First-principles data

Crystal; Space group; Method; Result
Zr6RuSb2; P-62m; r2SCAN; "ε2^inter(0.5 eV) 60; ε2^inter(0.75 eV) 43; ε2^inter(1 eV) 34; ε2^inter(1.25 eV) 31; ε2^inter(1.5 eV) 28; ε2^inter(2 eV) 21"
monoclinic Pd2Rh2Hf3; #12; r2SCAN; "ε2^inter(0.5 eV) 50; ε2^inter(0.75 eV) 41; ε2^inter(1 eV) 33; ε2^inter(1.25 eV) 29; ε2^inter(1.5 eV) 22; ε2^inter(2 eV) 18"
tetragonal OsNpPN; #129; r2SCAN; "ε2^inter(3 eV) 12; ε2^inter(5 eV) 7.9"
tetragonal Ga2Pd7Zr; #139; r2SCAN; "ε2^inter(0.5 eV) 29; ε2^inter(0.75 eV) 25; ε2^inter(1 eV) 25; ε2^inter(1.25 eV) 21; ε2^inter(1.5 eV) 40; ε2^inter(2 eV) 34"